{"formula": "Mo2CoNiSi2", "sg": "F-43m", "xc": "PET-OMat-S (machine-learned potential)", "Voigt–Reuss–Hill shear modulus [GPa]": 40.44, "E_Hill [GPa]": 112.7, "C11 [GPa]": 232.2, "C12 [GPa]": 148.8, "C44 [GPa]": 39.61, "isotropic Poisson ratio (VRH)": 0.394}
{"formula": "Be₃CdHg₃S₇", "sg": "R3m", "xc": "PET-OMAD-S (machine-learned potential)", "Voigt–Reuss–Hill shear modulus [GPa]": 24.20, "E_Hill [GPa]": 64.70, "C11 [GPa]": 87.10, "C12 [GPa]": 42.92, "C13 [GPa]": 49.81, "C33 [GPa]": 162.9}
{"formula": "InGa₄PAs₄", "sg": "R3m", "xc": "PET-OMAD-S (machine-learned potential)", "Voigt–Reuss–Hill shear modulus [GPa]": 33.37, "E_Hill [GPa]": 85.06, "C11 [GPa]": 112.9, "C12 [GPa]": 39.92, "C13 [GPa]": 33.23, "C33 [GPa]": 127.6}
{"formula": "Lu₂GeTe", "sg": "I-42d", "xc": "PET-OMat-S (machine-learned potential)", "Voigt–Reuss–Hill shear modulus [GPa]": 3.40, "E_Hill [GPa]": 9.91, "C11 [GPa]": 39.16, "C12 [GPa]": 37.45, "C13 [GPa]": 35.64, "C33 [GPa]": 47.89}
{"formula": "AuSbAs", "sg": "P213", "xc": "PET-OMAD-S (machine-learned potential)", "Voigt–Reuss–Hill shear modulus [GPa]": 28.54, "E_Hill [GPa]": 77.34, "C11 [GPa]": 134.4, "C12 [GPa]": 66.15, "C44 [GPa]": 25.31, "isotropic Poisson ratio (VRH)": 0.355}
{"formula": "Hf₄BC₃", "sg": "Pm-3m", "xc": "SevenNet-0 (machine-learned potential)", "Voigt–Reuss–Hill shear modulus [GPa]": 142.2, "E_Hill [GPa]": 356.1, "C11 [GPa]": 544.5, "C12 [GPa]": 87.62, "C44 [GPa]": 102.5, "isotropic Poisson ratio (VRH)": 0.253}
{"formula": "Sc₃PtZn₂", "sg": "P-3m1", "xc": "PET-OMat-S (machine-learned potential)", "Voigt–Reuss–Hill shear modulus [GPa]": 39.19, "E_Hill [GPa]": 103.1, "C11 [GPa]": 159.8, "C12 [GPa]": 70.48, "C13 [GPa]": 50.39, "C33 [GPa]": 175.3}
{"formula": "Cr7Sn", "sg": "Pm-3", "xc": "MACE-MPA-0 (machine-learned potential)", "Voigt–Reuss–Hill shear modulus [GPa]": 75.46, "E_Hill [GPa]": 200.3, "C11 [GPa]": 312.2, "C12 [GPa]": 133.5, "C44 [GPa]": 67.39, "isotropic Poisson ratio (VRH)": 0.327}
{"formula": "Se₂Cl", "sg": "C2/m", "xc": "rev-vdW-DF2", "Voigt–Reuss–Hill shear modulus [GPa]": 11.80, "E_Hill [GPa]": 30.21, "isotropic Poisson ratio (VRH)": 0.281}
{"formula": "CdSc₂SnO₆", "sg": "R3", "xc": "SevenNet-l3i5 (machine-learned potential)", "Voigt–Reuss–Hill shear modulus [GPa]": 59.07, "E_Hill [GPa]": 157.1, "C11 [GPa]": 257.1, "C12 [GPa]": 135.5, "C13 [GPa]": 102.7, "C33 [GPa]": 207.8}
{"formula": "SrSbO₃", "sg": "C2/m", "xc": "r2SCAN", "remark": "doubtful: two programs disagree under PBEsol", "Voigt–Reuss–Hill shear modulus [GPa]": 49.07, "E_Hill [GPa]": 132.0, "isotropic Poisson ratio (VRH)": 0.345, "longitudinal wave velocity of the polycrystalline aggregate [km/s]": 5.893, "S-wave velocity of the polycrystalline material [km/s]": 2.868, "Debye temperature ΘD from the average sound velocity [K]": 395.0}
{"formula": "KNaCdSnS₄", "sg": "I-4", "xc": "PET-OMat-S (machine-learned potential)", "Voigt–Reuss–Hill shear modulus [GPa]": 7.98, "E_Hill [GPa]": 21.44, "C11 [GPa]": 56.45, "C12 [GPa]": 23.03, "C13 [GPa]": 20.50, "C33 [GPa]": 17.40}